reaction Ru(PhEt)(chd)* + O* → Ru(chd)* + cyclo[C(CH2CH3)CH(O)CHCHCHCH]* on Ru(10-15) precovered with 5.9 O per nm², 1.69 nm² cell, PhEt: ethylbenzene, chd: 1,3-cyclohexadiene / harmonic transition-state theory on rev-vdW-DF2 (remark: this method missed its lab check on clean surfaces' barriers; a bond is so stretched that an adsorbate may be little more than its pieces; the layer rearranges into a higher form than its reference, and a lower one may exist; the search may have missed a lower arrangement of the layer; the barrier may be too low, as DFT didn't follow the whole path; only an estimate, as no saddle converged; may be too fast, as any rise to the separated fragments isn't counted) / log₁₀(k_1/s⁻¹), forward step, per site with θ = 1 for each adsorbed reactant, T = 200 °C: -1.9 / log₁₀(k_1/s⁻¹), forward step, per site with θ = 1 for each adsorbed reactant, T = 300 °C: 0.8 / log₁₀(k_1/s⁻¹), forward step, per site with θ = 1 for each adsorbed reactant, T = 400 °C: 2.7
Ta(110) slab, initially bare, with O surface coverage of 1.1 atoms per square nanometre, 0.92 nm² slab cell / RPBE//r2SCAN+rVV10 (remark: r2SCAN+rVV10 missed its lab check on level shifts) / electronic work function: 4.50 eV / work function shift with respect to the unmodified surface: -0.13 eV
bare ZrN(100) following bromine adsorption, 9.5 × 10¹⁴ cm⁻² Br added, reaction HBr(g) → Br(surface) + 1/2 H2(g), 0.84 nm² slab cell / RPBE//r2SCAN+rVV10 (remark: not checked against measurements) / integral reaction energy at this coverage, averaged from zero coverage: -1.11 eV
W_Ga near the a-Al2O3/a-InGa3Zn2O8 interface, at a depth of 0.6 Å in amorphous InGa3Zn2O8 from interface 1, 4-fold coordinated by O / HISS (remark: one site in one model; one charge is only metastable; the glass itself may hold the carrier; includes a wider rearrangement of the stack; not converged with the cell's size) / trap energy E_T − E_V for the +2/+1 transition, with respect to the a-InGa3Zn2O8 valence band: 3.86 eV
an O vacancy near the interface of SiO2 on Si(001) (model 3), 0.9 Å into the Si from interface 1, total charge 0, reaction: among the atoms of Si-Si + NH3, a step that breaks N-H and forms Si-H / r2SCAN+rVV10 (remark: one path at one site in one model; a more direct path may be much lower; not checked against measurements) / apparent reaction barrier measured from the isolated neutral site and gaseous NH3: -0.11 eV
gas-phase ligand exchange Ru(acac)2(CO)2 + AlH3 → RuH(acac)(CO)2 + AlH2(acac), acac: acetylacetonate / ωB97M-V//ωB97X-D3(BJ) (ωB97X-V for some structures) (remark: not checked against measurements; one step's saddle wasn't found in DFT) / enthalpy of the singlet transition state for step 1 of 2 relative to the separated reactants at 298 K: -48.7 kJ mol⁻¹
Al7BN8 (Cm), interstitial Au, an ordered alloy / r²SCAN / d_min(Au–B), q = +2: 2.01 Å / d_min(Au–B), q = +1: 1.95 Å / d_min(Au–B), q = -1: 1.93 Å / d_min(Au–B), q = -2: 1.95 Å / d_min(Au–B), q = -3: 1.98 Å
HfO2 (Pca21, No. 29), vacancy–Si defect pair (V(O)–Si(Hf)), charge -3, spin 1/2, on the O site with 3 Hf at a mean 2.10 Å, about C1 symmetry, nucleus: Si with 2 O at 1.76 to 1.79 Å and 2 Hf at 2.59 to 2.83 Å, part of the defect and with the most spin / DD-PBE0 on HSE06 geometries (remark: the electron may be partly the host's own; the isotropic part lacks core polarization) / ²⁹Si Fermi contact term: -210 MHz / anisotropic ²⁹Si hyperfine constant b (A∥ = a + 2b): -25.6 MHz